Simulation summary

GGA-PBEsol predicts that manganese-site copper (Cu_Mn) in LiMnPO4 (I-4, tetragonal) (1 in 5) (remark: doubtful: the moment doesn't fit the electron count, so bands are partly filled on this k-mesh) has a net spin moment of the cell of 19.49 μB and a largest spin moment on one atom of 3.835 μB.
r2SCAN meta-GGA predicts that Ti substituting for Al in ScAl2Ga3As6 (P31m) (1 in 6) (remark: doubtful) has a net spin moment of the cell of 1 μB.
DFT-LDA gives germanium-site aluminum (Al_Ge) (site 3 of 4) in Ge2SiN4 (Pm, monoclinic) (1 in 12) (remark: doubtful) a net spin moment of the cell of 0.298 μB and a largest spin moment on one atom of 0.126 μB.
PW91 gives aluminum-site germanium (Ge_Al) in In2AlP2As (P3m1, trigonal) (1 in 4) (remark: doubtful: the moment doesn't fit the electron count, so bands are partly filled on this k-mesh) a net spin moment of the cell of 0.566 μB and a largest spin moment on one atom of 0.125 μB.
GGA-PBE predicts that chlorine-site sulfur (S_Cl) in CaHCl (P63/mmc, hexagonal) (1 in 8) (remark: doubtful: the moment doesn't fit the electron count, so bands are partly filled on this k-mesh) has a net spin moment of the cell of 0.772 μB and a largest spin moment on one atom of 0.139 μB.
r2SCAN meta-GGA predicts that a neutral tungsten antisite on the nickel site (W_Ni) in wolframite NiWO4 (24-atom cell) (remark: not the ground state) has a net spin moment of the cell of 7.97 μB.
HSEsol predicts that zinc-site indium (In_Zn) (site 2 of 5) in CdZn5O6 (P3m1, trigonal) (20% In) (remark: doubtful) has a net spin moment of the cell of 0.280 μB and a largest spin moment on one atom of 0.065 μB.
GGA-PBEsol predicts that indium-site titanium (Ti_In) in ScInN2 (R-3m, rhombohedral) (under +1.6% of biaxial strain in the (0001) plane ({111} on the underlying cubic axes), 14.3% Ti) (remark: doubtful) has a net spin moment of the cell of 0.380 μB and a largest spin moment on one atom of 0.169 μB.